DFT results

tungsten disulfide, 2D sheet; LDA; average two-dimensional elastic modulus E_2D: 151.8 N/m
MoS2, sheet; PBE; average two-dimensional elastic modulus E_2D: 123.4 N/m
tungsten ditelluride, 2D sheet; PBE; average two-dimensional elastic modulus E_2D: 87.13 N/m
molybdenum diselenide, 2D sheet; revPBE; average two-dimensional elastic modulus E_2D: 96.34 N/m
BiSScTe₂, 2D sheet; SevenNet-0 (machine-learned potential); average two-dimensional elastic modulus E_2D: 45.20 N/m
aluminum nitride, 2D sheet; PBE; average two-dimensional elastic modulus E_2D: 113.4 N/m
CPbSSi, 2D sheet; rev-vdW-DF2; average two-dimensional elastic modulus E_2D: 47.20 N/m
GaSe, sheet; PET-OMAD-S (machine-learned potential); average two-dimensional elastic modulus E_2D: 65.31 N/m